According to harmonic transition-state theory on RPBE//rev-vdW-DF2, CHCHN(ads) → C2H2(ads) + N(ads) on CoSi2(110) with mixed Co/Si termination has a log10 of the rate constant of the forward reaction in s⁻¹ at 200 °C of -2.2, a log10 of the rate constant of the forward reaction in s⁻¹ at 300 °C of 0.5, a log10 of the rate constant of the forward reaction in s⁻¹ at 400 °C of 2.4 and a log10 of the backward rate constant in site⁻¹ s⁻¹ at 300 °C and unit coverages of 4.3.
At the r2SCAN with half a core hole level, an O atom (of a hydroxyl; neighbours Zn at 1.98 Å (which has 5 O), Zn at 2.05 Å (4 O), In at 2.33 Å (6 O); H at 1.002 Å; 1.0 Å from the defect) at interstitial H (charge +1; as a hydroxyl; nearest metals Zn at 2.2 Å, Zn at 2.4 Å, Zn at 2.5 Å, Ga at 2.5 Å and In at 2.7 Å) in amorphous InGaZnO_x (In/Ga/Zn molar ratio 1/1/2) (remark: such values missed their lab check; a learned potential made the glass) shows a chemical shift of the O K absorption edge onset vs. the same atom with the defect absent of 1.99 eV and an O K-edge absorption centroid shift relative to the same atom without the defect of 1.16 eV.
At the RPBE//rev-vdW-DF2 level, the elementary step SiH2Cl2* → SiH2Cl* + Cl* on RuSi(110) (CsCl structure, Ru/Si termination) precovered with 14.4 Si nm⁻² (surface cell area 0.97 nm²) (remark: the surface itself rearranges) shows a transition-state energy relative to the separately adsorbed products of 1.66 eV.
At the DFT (r2SCAN) level, a Ga atom (bonded to 4 O; 2.78 Å from the defect) at an O vacancy holding one H (charge -1; as H on metal; the missing O was bonded to 3 In and 1 Ga; nearest metals Ga at 2.0 Å, In at 2.3 Å, In at 2.3 Å, In at 2.4 Å and Ga at 2.8 Å) in amorphous InGaZnO_x (In/Ga/Zn molar ratio 2/3/1) (remark: such values missed their lab check; a learned potential made the glass; it may ionize in a larger cell; metals trap two of the electrons, and in HSE06 such forms are almost never as stable as charge +1; includes a lasting rearrangement of the glass) shows a ⁷¹Ga quadrupolar coupling constant C_Q of -11.9 MHz and a ηQ of 0.59.
According to PBEsol on r2SCAN geometries, substitutional gallium on the nickel site in Al3 Ni2 (No. 164) (remark: not checked against measurements) has a dissolution energy of Ga with elemental bulk Ga and Ni as reference states of 1.55 eV.
According to rev-vdW-DF2, an AP-stacked CdI2-type ZnBr2 bilayer in the AbC AcB registry (stacking notation starts at the bottom, capitals mark anions) (remark: not checked against measurements; sensitive to the choice of valence shells) has a vertical separation between the closest atomic planes of neighboring layers of 3.256 Å.
At the RPBE//r2SCAN+rVV10 level, the etch step *TiBr + *Br → TiBr2(g) (the Ti is an adatom, and takes Br from the terrace) on Ti(0001) with 0.8 Br per nm² on its terrace (1.19 nm² cell) (remark: not checked against measurements; its electronic state is in doubt; r2SCAN+rVV10's magnetism here may be an artefact) shows a reaction energy to the adsorbed product in its lowest form found of -0.05 eV.
At the r2SCAN on HSE06 geometries level, the phosphorus–aluminum complex (P_Si–Al_Si) in zircon-type ZrSiO4 (charge +1, spin 1/2, about Cs symmetry, nucleus: Zr with 8 O at 2.12 to 2.34 Å, 2.34 Å from the atom with the most spin) (remark: the isotropic part is numerically unsure by about 3 MHz; the isotropic part lacks core polarization; in a test radical the isotropic part was over 25% off the all-electron value) shows a ⁹¹Zr isotropic hyperfine coupling constant of 5.66 MHz.